Calculated properties

harmonic transition-state theory on RPBE//rev-vdW-DF2 predicts that the reaction Ir(MeCp)(cod)* → Ir(MeCp)* + cod* on Ir(111) precovered with 7.4 O per nm² (1.61 nm² cell, cod: 1,5-cyclooctadiene) (remark: includes a transfer of charge that depends on the cell, and is probably overstated; DFT didn't follow the whole path; may be too fast, as any rise to the separated fragments isn't counted; the reactant is unbound in this method, so this means little) has a base-10 logarithm of the forward reaction rate constant in s⁻¹ at 200 °C of -7.8, a base-10 logarithm of the forward reaction rate constant in s⁻¹ at 300 °C of -4.0 and a base-10 logarithm of the forward reaction rate constant in s⁻¹ at 400 °C of -1.4. harmonic transition-state theory on r2SCAN+rVV10//rev-vdW-DF2 gives CH3CH(CH3)OH* → CH3CH(CH2)OH* + H* on Rh(111) precovered with 3.0 CH2CHCH2/nm² (1.01 nm² surface supercell) (remark: the same calculation in rev-vdW-DF2 missed its lab check on clean surfaces' barriers; the slab's lower magnetic state isn't used; may be too fast, as any rise to the separated fragments isn't counted) a base-10 logarithm of the forward reaction rate constant in s⁻¹ at 200 °C of 5.4, a base-10 logarithm of the forward reaction rate constant in s⁻¹ at 300 °C of 6.6 and a base-10 logarithm of the forward reaction rate constant in s⁻¹ at 400 °C of 7.4. harmonic transition-state theory on r2SCAN+rVV10//rev-vdW-DF2 gives the dissociation of adsorbed BH3 to adsorbed BH2 and H on Mo(110) with 2.3 preadsorbed acetylacetonate ligands per nm² (1.75 nm² cell, acac: acetylacetonate) (remark: the same calculation in rev-vdW-DF2 missed its lab check on clean surfaces' barriers; the layer has a lower arrangement that the search missed; the barrier may be too high, as the path starts above the reactants' lowest state) a base-10 logarithm of the forward reaction rate constant in s⁻¹ at 200 °C of 10.3, a base-10 logarithm of the forward reaction rate constant in s⁻¹ at 300 °C of 10.9 and a base-10 logarithm of the forward reaction rate constant in s⁻¹ at 400 °C of 11.3. harmonic transition-state theory on r2SCAN+rVV10//rev-vdW-DF2 predicts that the reaction Ru(Me-amd)2(CO)2* → Ru(Me-amd)2(CO)* + CO* on Ru(0001) precovered with 13.2 Al per nm² (1.59 nm² cell, Me-amd: N,N'-dimethylacetamidinate) (remark: the same calculation in rev-vdW-DF2 missed its lab check on clean surfaces' barriers; the surface itself rearranges; the search may have missed a lower arrangement of the layer; may be too fast, as any rise to the separated fragments isn't counted) has a base-10 logarithm of the forward reaction rate constant in s⁻¹ at 200 °C of -3.0, a base-10 logarithm of the forward reaction rate constant in s⁻¹ at 300 °C of -0.9, a base-10 logarithm of the forward reaction rate constant in s⁻¹ at 400 °C of 0.6 and a log10 of the reactive sticking coefficient at 300 °C of -3.0.